Simulation summary

elementary step BH3* → BH2* + H* on the Ru(10-15) surface precovered by 2.4 Me-amd nm⁻², 1.69 nm² cell, Me-amd: N,N'-dimethylacetamidinate
functional: RPBE//rev-vdW-DF2
remark: the top lies below the separated reactants or products
ETS − EIS, with the adsorbed reactant as initial state: -0.26 eV
reverse activation barrier from the separately adsorbed products: -0.24 eV

a-As2Se3, reaction As-Se + NH3 → As-NH2 + H-Se of one molecule with one As-Se bond, at one 2.41 Å bond picked as typical, with the attacked As bonded to 3 Se, and the leaving Se to 2 As at an angle of 94° to the bond, with the molecule beside it, before it reacts
functional: r2SCAN+rVV10
remark: a learned potential made the glass; other bonds change too
interatomic distance from the attacked As center to the leaving-group Se: 2.42 Å
separation between the As under attack and the incoming molecule's N: 4.96 Å
separation of the migrating hydrogen from the molecule-derived nitrogen: 1.03 Å
internuclear distance r from the migrating H to the leaving-group Se: 4.13 Å

N2 adsorbed on Ir(111) precovered with 9.7 O per nm², 1.03 nm² cell
functional: rev-vdW-DF2
remark: the search may have missed a lower arrangement of the layer
sum of net atomic Bader charges over the adsorbate: 0.00 e
adsorption-induced work function change: -0.03 eV
ω_max of the adsorbate (harmonic): 2349 1/cm

complex of one nitrogen vacancy and 2 hydrogen atoms near the interface of Si3N4 on the polar surfaces of GaN, 1.4 Å into the GaN from interface 1, the Ga face, (0001), of GaN against Si3N4
functional: HSE06
remark: one site in one model; the passivant doesn't stay bonded at the defect; its depth differs with its charge; this method missed its lab check
a_iso (69Ga, atom with the most spin, q = +2): 1632.5 MHz

aluminum arsenide (AlAs) [No. 216], under a constant hydrostatic pressure of 8 GPa, in tension along [111], other stresses relaxed, stress and strain counted from the hydrostatic state
functional: r²SCAN
transverse strain along [1-10] at 15% tensile strain: -2.9 %
transverse strain along [1-10] at 17.5% tensile strain: -3.1 %
transverse strain along [1-10] at 20% tensile strain: -3.3 %
transverse strain along [1-10] at 22.5% tensile strain: -3.3 %
transverse strain along [1-10] at 25% tensile strain: -3.3 %

pair of neutral Lu and Hg atoms in vacuum, lowest electronic state found
functional: scalar-relativistic r2SCAN
energy gap between the two lowest electronic configurations found at 1.6 Å: 0.29 eV
energy gap between the two lowest electronic configurations found at 1.8 Å: 0.05 eV
energy gap between the two lowest electronic configurations found at 2 Å: 0.28 eV
energy gap between the two lowest electronic configurations found at 2.2 Å: 0.48 eV
energy gap between the two lowest electronic configurations found at 2.4 Å: 0.67 eV
energy gap between the two lowest electronic configurations found at 2.6 Å: 0.49 eV

indium gallium zinc oxide (InGaZnO4) [No. 10], complex of tin replacing indium and a native oxygen interstitial, with its cations ordered, on the In site with 6 O neighbours at a mean 2.19 Å, net spin 1 μB at charge 0 and 0 μB at charge -1
functional: DD-r2SCAN + one-dimensional multiphonon theory with HSE06 coupling
remark: one charge is never the lowest (negative U); it has rearranged away from the named sites; the pair isn't bound at some charges; the carrier changes its orbital on the way; one vibration describes it poorly; such values missed their lab check badly, and real capture can be far faster
direct multiphonon electron capture cross-section at 300 K, charge state 0: 9.7e-20 cm²

N dangling bond bonded to two Si and one Ga, close to the interface of Si3N4 on polar Al0.25Ga0.75N faces, 1.4 Å into the amorphous Si3N4 from interface 1, the metal face, (0001), of Al0.25Ga0.75N against Si3N4, total charge 0, reaction: N-H + H′2 → N-H′ + HH′
functional: HSE06
remark: one path at one site in one model; not checked against measurements
initial-state energy relative to the isolated neutral passivated site and gas-phase H2: 0.51 eV
saddle-point energy measured from the neutral passivated site and a gas-phase H2 molecule at infinite separation: 2.26 eV
product-state energy referenced to the isolated neutral passivated defect and gaseous H2: 0.51 eV

wurtzite GaN [P63mc], Fe on Ga's site next to interstitial Be, charge +1, spin 2, about Cs symmetry, nucleus: Be with 3 N at 1.65 to 1.77 Å, 1 Fe at 2.24 Å and 4 Ga at 2.27 to 2.61 Å, part of the defect, 2.24 Å from the atom with the most spin
functional: HSE06
isotropic hyperfine coupling constant for ⁹Be: 0.42 MHz
⁹Be anisotropic hyperfine parameter b (A∥ = a + 2b): -0.81 MHz
⁹Be nuclear quadrupolar coupling constant CQ: 1.79 MHz
η: 0.42
spin density integrated over the atom's Voronoi cell: -0.005 electrons
Ns↑ − Ns↓ in the atom's PAW sphere: -0.001 electrons

α-cristobalite SiO2(101) with 4.9 single silanols per nm², band of the O-H stretch of weakly hydrogen-bonded OH bonded to Si (the lower in wavenumber of 2 such; 2 modes per cell) at the reacting site after the step O-H* + RuCpEt(CO)2 → O-Ru(C5H5)(CO)2* + C2H6, 1.6 nm² cell
functional: r2SCAN+rVV10
remark: such values missed their lab check in r2SCAN+rVV10; the product may have lower forms; rough for a hydrogen-bonded group
ν_anh (Morse estimate): 3555 1/cm

rutile TiO2 [P42/mnm], F on O's site next to F on O's site, charge 0, spin 1, about C2 symmetry, nucleus: Ti with 6 O at 1.87 to 2.03 Å, 2.87 Å from the atom with the most spin, mean of 2 alike
functional: DD-PBE0 on HSE06 geometries
remark: hardly checked against measurements for such a metal; the orbital term is left out, and may be large
axial component of the ⁴⁷Ti hyperfine tensor, (A∥ − a_iso)/2: -0.75 MHz

amorphous ternary oxide containing gallium and zinc in a mole ratio of 1 to 5, O atom (bonded to 1 Ga and 3 Zn; 3.11 Å from the defect) at an O vacancy holding one H (charge -1; as H on metal; the missing O was bonded to 1 Ga and 2 Zn; nearest metals Ga at 1.5 Å, Zn at 1.5 Å, Zn at 1.9 Å, Zn at 3.1 Å and Zn at 3.2 Å)
functional: r²SCAN
remark: not checked against measurements; a learned potential made the glass; it may ionize in a larger cell; metals trap two of the electrons, and in HSE06 such forms are almost never as stable as charge +1; without the cell's charged background, about 0.2 eV higher per unit of positive charge; with the core hole its sign may differ
initial-state O 1s core-level binding energy shift relative to the O average in the defect-free film: 0.11 eV
initial-state O 1s core-level binding energy shift relative to the same atom in the defect-free structure: -0.15 eV

reaction Rh(EtCp)(chd)(g) + 69/2 O3(g) → Rh(s) + 13 CO2(g) + 69/2 O2(g) + 17/2 H2O(g), chd: 1,3-cyclohexadiene
functional: ωB97M(2) with measured sublimation enthalpies
remark: the same calculation in ωB97M-V missed its lab check
change in enthalpy on reaction, ΔH, at 298 K: -138.50 eV

cyclo[C(CH2O)CHCHCHCH] surface species on platinum (111)
functional: rev-vdW-DF2
minimum bond length from adsorbed-species oxygen to surface platinum: 2.01 Å
minimum bond length from adsorbed-species carbon to surface platinum: 2.10 Å
O–C bond length in the adsorbate: 1.40 Å
longest carbon-carbon bond length in the adsorbate: 1.51 Å

monoclinic ZrO2 [No. 14], chromium replacing zirconium, charge -2, spin 2, about C1 symmetry, nucleus: Cr with 4 O at 1.98 to 2.12 Å, part of the defect and with the most spin
functional: HSE06
spin density integrated over the atom's Voronoi cell: 3.713 electrons
Ns↑ − Ns↓ in the atom's PAW sphere: 0.054 electrons
Np↑ − Np↓ in the atom's PAW sphere: 0.026 electrons
d-orbital spin population in the atom's PAW sphere: 3.572 electrons

single Co adatom on the Al(111) surface whose outermost layer is one-quarter Si
functional: RPBE
remark: not checked against measurements; the adatom is metastable, as it's lower once it enters or rearranges the surface; it's partly embedded in the top layer; the added element's arrangement is assumed
lowest hopping diffusion barrier: 1.220 eV
adatom–substrate atom exchange barrier: 0.020 eV

amorphous oxide with a metal composition of In:Ga:Zn = 1:1:2, O atom (neighbours Ga at 1.89 Å (which has 4 O), Zn at 2.01 Å (4 O), Zn at 2.03 Å (5 O), In at 2.12 Å (6 O)), defect-free, quenched sample 6, 1 eV broadening, energy scale calibrated to ZnO's measured peak
functional: r2SCAN with a full core hole
remark: such values missed their lab check; a learned potential made the glass
O K-edge absorption threshold (taken at a cross-section of 0.25 Mb): 532.26 eV
intensity-weighted mean energy of the O K-edge absorption (528–548 eV): 538.85 eV
X-ray absorption peak energy Ep (O K edge, 1st of 2 peaks): 536.0 eV
energy of the 2nd of 2 peaks in the O K-edge XANES: 542.9 eV

wurtzite-phase Zn0.67Mg0.33O (0001) layer between two grounded Ni-terminated NiAl (001) contacts, 8 cation planes thick, ordered alloy with zigzag chains of the rarer cation, CsCl-type NiAl strained to fit the film, abrupt single-domain model
functional: r2SCAN+rVV10
remark: not checked against measurements; a band edge is near the Fermi level in r2SCAN+rVV10, so carriers may spill into the film
Pz(mid-film structure) − Pz(layered hexagonal) at zero field: 84.0 μC/cm2
electric flux density D at mid-thickness of the film: 84.9 μC/cm2

beta-Si3N4 [No. 176], complex of carbon replacing silicon and titanium replacing silicon, net spin 1 μB at charge -1 and 0 μB at charge -2, in a metastable form at charge -1
functional: DD-r2SCAN
remark: the spin is unsure; a lower electronic state was found; such barriers missed their lab check, and real ones can be far lower
classical electron trapping barrier from configuration-coordinate potential energy curves, defect charge -1 before capture: 1.00 eV
nonradiative electron capture barrier in the Marcus approximation, charge state -1 before capture: 0.45 eV
Marcus barrier height for hole trapping at the defect with charge -2: 1.13 eV

Al(CH3)2Cl on CH3-covered, Al-terminated RuAl(100) (CH3 coverage 6.5 nm⁻²), 1.07 nm² cell
functional: RPBE//rev-vdW-DF2
remark: the same calculation in rev-vdW-DF2 missed its lab check on clean surfaces; an adsorbed state may be short-lived; it binds differently on the clean surface
ΔE_ads relative to the clean surface (positive = weaker adsorption): 1.02 eV

niobium arsenide (NbAs) [No. 109], free-standing 0.68 nm thick (112) film, 6 atomic layers, unlike faces with the top one Nb-terminated, with 3.2 N atoms/nm² adsorbed in an ordered layer on the top face, 300 K, current along [1-10], by projection on atomic spheres
functional: r²SCAN
remark: magnetic here, unlike the bulk, perhaps spuriously; functionals differ widely on its moments; very sensitive to the Fermi level
fraction of the ballistic conductance carried by layer 6 from the top (As): 4.2 %

diamond cubic Si [Fd-3m], In on Si's site next to interstitial Ni, net spin 0 μB at charge +1 and 1 μB at charge 0
functional: r²SCAN
remark: such values missed their lab check
full width at half maximum of the emission band at 0 K for electron capture at charge +1: 0.09 eV

gaseous PH2Et, name: ethylphosphine
functional: binary-encounter-Bethe (BEB) theory on G0W0 levels//ωB97X-D3(BJ)
remark: not checked against measurements
electron-impact ionization rate constant (Maxwellian EEDF, Te = 2 eV): 2.9e-16 m³/s
electron-impact ionization rate constant (Maxwellian EEDF, Te = 3 eV): 2.3e-15 m³/s
electron-impact ionization rate constant (Maxwellian EEDF, Te = 5 eV): 1.5e-14 m³/s
electron-impact ionization rate constant (Maxwellian EEDF, Te = 10 eV): 7.8e-14 m³/s

silicon vacancy close to the Si(001)/HfSiO4 interface, 3.1 Å into the Si from interface 1, the upper (001) face of Si against HfSiO4, at a site bonded to 4 Si
functional: HSE06
remark: one site in one model; the defect moves or rebonds away from this site
total spin magnetization in charge state -1: 1 Bohr magnetons
smallest Si-Si interatomic distance across the vacant site (charge state -1): 2.36 Å
maximum on-site spin moment from Hirshfeld partitioning, on Si, charge state -1: 0.13 Bohr magnetons

Ir-doped Σ9 (221)[1-10] symmetric tilt grain boundary in bcc Mo, most stable site, one solute atom per 0.89 nm²
functional: r²SCAN
distance between the iridium solute and its closest molybdenum neighbor: 2.45 Å
Bader partial charge of the Ir impurity atom: -1.45 e
Voronoi cell volume of the Ir solute: 14.8 Å³

Ca impurity at the coincidence-matched Cu(111)/Ta(110) (bcc) heterointerface, one solute atom per 0.78 nm², matched at 14:10 surface cells, rotated by 10.2°, Ta strained by 3.1% and -2.7%
functional: RPBE
remark: the same calculation in r2SCAN missed its lab check; an idealized interface, with no sites tried inside the Ta; the conductor would break within itself first
change in ideal work of separation per segregant atom, Rice-Wang thermodynamic model, segregant on the Ta fracture surface (negative if embrittling): -1.32 eV

monoclinic HfO2, complex of lutetium replacing hafnium and lutetium replacing hafnium, net spin 0 μB at charge 0 and 1 μB at charge -1, in a metastable form at charge -1
functional: r²SCAN
remark: one charge is never the lowest (negative U); one vibration describes it poorly; from an extrapolated curve; such values missed their lab check
Huang–Rhys factor on the q = 0 potential energy surface, starting from the q = -1 structure: 65

gaseous Hf(CH2Ph)Cl3, name: (benzyl)trichlorohafnium
functional: G0W0@ωB97X-D3(BJ)//ωB97X-D3(BJ)
remark: not checked against measurements
IE of occupied level 1, numbered from the top with degenerate levels merged: 8.6 eV
IE of occupied level 2, numbered from the top with degenerate levels merged: 9.9 eV
IE of occupied level 3, numbered from the top with degenerate levels merged: 10.9 eV
IE of occupied level 4, numbered from the top with degenerate levels merged: 11.3 eV
IE of occupied level 5, numbered from the top with degenerate levels merged: 11.6 eV
IE of occupied level 6, numbered from the top with degenerate levels merged: 12.1 eV

Al(Me-amd)(C2H5)2 adsorbed on Al/Cu-terminated θ-CuAl2(101), Me-amd: N,N'-dimethylacetamidinate
functional: detailed balance with unit sticking on optB88-vdW//rev-vdW-DF2
remark: the same calculation in rev-vdW-DF2 missed its lab check on binding energies
log10 of the desorption rate constant in s⁻¹ at 200 °C: 3.8
log10 of the desorption rate constant in s⁻¹ at 300 °C: 6.6
log10 of the desorption rate constant in s⁻¹ at 400 °C: 8.5

zirconium silicide (ZrSi2) [No. 63], free-standing 1.56 nm diameter [001] nanowire, 42 atoms per repeat, as Zr14Si28
functional: r²SCAN
remark: partly reconstructed from the ideal cut
mean relative bond-length change Δd/d0 on relaxing the ideal bulk-truncated structure: -0.4 %
max. NW cross-sectional width (nucleus to nucleus): 14.6 Å

Al8SbAs7 [No. 216], silver replacing aluminum, an ordered alloy, on the 16e site with 4 As neighbours at a mean 2.48 Å
functional: HSE06
Ag–As nearest-neighbour bond length for charge 0: 2.55 Å
silver displacement from the lattice site in the 0 charge state: 0.04 Å
Ag–As nearest-neighbour bond length for charge -1: 2.56 Å
silver displacement from the lattice site in the -1 charge state: 0.02 Å
Ag–As nearest-neighbour bond length for charge -2: 2.55 Å
silver displacement from the lattice site in the -2 charge state: 0.03 Å

amorphous ternary oxide containing indium and gallium in a mole ratio of 2 to 1, In atom (bonded to 5 O; to 6 O without the defect; 2.57 Å from the defect) at an O vacancy (charge +2; the missing O was bonded to 3 In and 1 Ga; nearest metals In at 2.4 Å, Ga at 2.5 Å, In at 2.5 Å, In at 2.6 Å and Ga at 3.3 Å)
functional: HSE06 on r2SCAN geometries
remark: such values missed their lab check, which had only other elements; a learned potential made the glass; includes a lasting rearrangement of the glass; the sign means little, as η is near 1
¹¹⁵In nuclear quadrupole coupling constant (C_Q): 182 MHz